Al10MgO16 [Cm]
functional: derived from diffusion Monte Carlo on cohesion (with LDA's fixed nodes) and from the RPA on formation and cohesion (on r²SCAN's orbitals)
shortfall of the RPA's cohesive energy: 0.31 eV per atom

Na2Mg(SO4)2·4H2O [P21/c]
functional: derived from diffusion Monte Carlo on cohesion (with LDA's fixed nodes) and from the RPA on formation and cohesion (on r²SCAN's orbitals)
shortfall of the RPA's cohesive energy: 0.18 eV per atom

lithium metasilicate (Li2SiO3) [Cmc2_1]
functional: derived from diffusion Monte Carlo on cohesion (with LDA's fixed nodes) and from the RPA on formation and cohesion (on r²SCAN's orbitals)
shortfall of the RPA's cohesive energy: 0.28 eV per atom

P3N3Br3F3 [Cmc21]
functional: derived from diffusion Monte Carlo on cohesion (with LDA's fixed nodes) and from the RPA on formation and cohesion (on r²SCAN's orbitals)
shortfall of the RPA's cohesive energy: 0.20 eV per atom

stibnite Sb2S3 [Pnma]
functional: derived from diffusion Monte Carlo on cohesion (with LDA's fixed nodes) and from the RPA on formation and cohesion (on r²SCAN's orbitals)
shortfall of the RPA's cohesive energy: 0.07 eV per atom

matlockite-type BaBrF [P4/nmm]
functional: derived from diffusion Monte Carlo on cohesion (with LDA's fixed nodes) and from the RPA on formation and cohesion (on r²SCAN's orbitals)
shortfall of the RPA's cohesive energy: 0.21 eV per atom

tetragonal Na3PS4 [P-421c]
functional: derived from diffusion Monte Carlo on cohesion (with LDA's fixed nodes) and from the RPA on formation and cohesion (on r²SCAN's orbitals)
shortfall of the RPA's cohesive energy: 0.11 eV per atom

Sr4CaCl10 [I4/m]
functional: derived from diffusion Monte Carlo on cohesion (with LDA's fixed nodes) and from the RPA on formation and cohesion (on r²SCAN's orbitals)
shortfall of the RPA's cohesive energy: 0.17 eV per atom

pyrite-type MgSe2 [Pa-3]
functional: derived from diffusion Monte Carlo on cohesion (with LDA's fixed nodes) and from the RPA on formation and cohesion (on r²SCAN's orbitals)
shortfall of the RPA's cohesive energy: 0.13 eV per atom

Ca3Si4Sr5 [Pm]
functional: derived from diffusion Monte Carlo on cohesion (with LDA's fixed nodes) and from the RPA on formation and cohesion (on r²SCAN's orbitals)
shortfall of the RPA's cohesive energy: 0.18 eV per atom

B6CLi [Amm2]
functional: derived from diffusion Monte Carlo on cohesion (with LDA's fixed nodes) and from the RPA on formation and cohesion (on r²SCAN's orbitals)
shortfall of the RPA's cohesive energy: 0.40 eV per atom

Be2N2Sr [I4/mcm]
functional: derived from diffusion Monte Carlo on cohesion (with LDA's fixed nodes) and from the RPA on formation and cohesion (on r²SCAN's orbitals)
shortfall of the RPA's cohesive energy: 0.13 eV per atom

Be2N3P [Cmc2_1]
functional: derived from diffusion Monte Carlo on cohesion (with LDA's fixed nodes) and from the RPA on formation and cohesion (on r²SCAN's orbitals)
shortfall of the RPA's cohesive energy: 0.14 eV per atom

CaLiN [Pnma]
functional: derived from diffusion Monte Carlo on cohesion (with LDA's fixed nodes) and from the RPA on formation and cohesion (on r²SCAN's orbitals)
shortfall of the RPA's cohesive energy: 0.17 eV per atom

BrCaS2Sb [C2/m]
functional: derived from diffusion Monte Carlo on cohesion (with LDA's fixed nodes) and from the RPA on formation and cohesion (on r²SCAN's orbitals)
shortfall of the RPA's cohesive energy: 0.19 eV per atom

As2BaMgSr [Cmc2_1]
functional: derived from diffusion Monte Carlo on cohesion (with LDA's fixed nodes) and from the RPA on formation and cohesion (on r²SCAN's orbitals)
shortfall of the RPA's cohesive energy: 0.12 eV per atom

BaO5Sr4 [C2/m]
functional: derived from diffusion Monte Carlo on cohesion (with LDA's fixed nodes) and from the RPA on formation and cohesion (on r²SCAN's orbitals)
shortfall of the RPA's cohesive energy: 0.14 eV per atom

Ca3SbP [Pm-3m]
functional: derived from diffusion Monte Carlo on cohesion (with LDA's fixed nodes) and from the RPA on formation and cohesion (on r²SCAN's orbitals)
shortfall of the RPA's cohesive energy: 0.19 eV per atom

C4H7O4N7 [P-1]
functional: derived from diffusion Monte Carlo on cohesion (with LDA's fixed nodes) and from the RPA on formation and cohesion (on r²SCAN's orbitals)
shortfall of the RPA's cohesive energy: 0.20 eV per atom

BaCa2Sb2 [P-3m1]
functional: derived from diffusion Monte Carlo on cohesion (with LDA's fixed nodes) and from the RPA on formation and cohesion (on r²SCAN's orbitals)
shortfall of the RPA's cohesive energy: 0.13 eV per atom

AlFO4Sr3 [I4/mcm]
functional: derived from diffusion Monte Carlo on cohesion (with LDA's fixed nodes) and from the RPA on formation and cohesion (on r²SCAN's orbitals)
shortfall of the RPA's cohesive energy: 0.21 eV per atom

Al2Se4Sr [Cccm]
functional: derived from diffusion Monte Carlo on cohesion (with LDA's fixed nodes) and from the RPA on formation and cohesion (on r²SCAN's orbitals)
shortfall of the RPA's cohesive energy: 0.18 eV per atom

NaBS2 [R-3c]
functional: derived from diffusion Monte Carlo on cohesion (with LDA's fixed nodes) and from the RPA on formation and cohesion (on r²SCAN's orbitals)
shortfall of the RPA's cohesive energy: 0.17 eV per atom

Ba2O(SO4) [C2/m]
functional: derived from diffusion Monte Carlo on cohesion (with LDA's fixed nodes) and from the RPA on formation and cohesion (on r²SCAN's orbitals)
shortfall of the RPA's cohesive energy: 0.22 eV per atom